DFT results

r2SCAN+rVV10 with HSE06 band edges predicts that interstitial Al in stibnite Sb2S3 (Pnma) (remark: a lower state may be missing; a further charge may be stable) has a maximum stable charge state of 3 e and a minimum stable charge state of 1 e. DD-RSH-CAM predicts that interstitial Ru in Ga3AlP4 (P-43m) (an ordered alloy) (remark: a lower state may be missing; a further charge may be stable; this method missed its lab check) has a maximum stable charge state of 2 e. DD-RSH-CAM gives the Ptᵢ defect in PZT 50/50 (R3m, #160) (remark: a lower state may be missing; a further charge may be stable; a charge may not be stable; this method missed its lab check) a maximum stable charge state of 5 e. hybrid DFT (HSE06) predicts that the Re_Mg defect in Mg₃CdTe₄ (P4̄3m, #215) (atomically ordered alloy) has a maximum stable charge state of 2 e and a minimum stable charge state of 0.00 e. hybrid DFT (HSE06) gives Re on Al's site in AlSb (F-43m) a maximum stable charge state of 1 e and a minimum stable charge state of -1 e. hybrid DFT (HSE06) gives the I_Te defect in Bi₃SbTe₆ (R3̄m, #166) (chemically ordered alloy, 3a site, 6 Bi neighbors, mean bond length 3.26 Å) (remark: a further charge may be stable; this method missed its lab check) a maximum stable charge state of 1 e and a minimum stable charge state of 0.00 e. r2SCAN+rVV10 with HSE06 band edges predicts that the Liᵢ defect in rhombohedral bismuth selenide (remark: a lower state may be missing; this method missed its lab check) has a maximum stable charge state of 1 e and a minimum stable charge state of 0.00 e. DD-RSH-CAM predicts that Sr on Zn's site in Zn4SeS3 (P-43m) (an ordered alloy) (remark: a charge may not be stable; a further charge may be stable) has a maximum stable charge state of 2 e and a minimum stable charge state of 0.00 e. hybrid DFT (HSE06) gives the Cuᵢ defect in B1 lead selenide (remark: a lower state may be missing; this method missed its lab check) a maximum stable charge state of 1 e and a minimum stable charge state of 0.00 e. r2SCAN+rVV10 with HSE06 band edges gives Mn on Mg's site in MgZnSe2 (P-4m2) (an ordered alloy) (remark: this method missed its lab check) a maximum stable charge state of 1 e and a minimum stable charge state of 0.00 e. r2SCAN with HSE06 band edges predicts that Bi substituting for Al in rhombohedral lanthanum aluminate (remark: a further charge may be stable) has a maximum stable charge state of 2 e and a minimum stable charge state of 0.00 e. DD-RSH-CAM predicts that Pt on Zr's site in HfZrO4 (P-1) (an ordered alloy) (remark: the carriers may be the host's own; a charge may not be stable) has a maximum stable charge state of 2 e.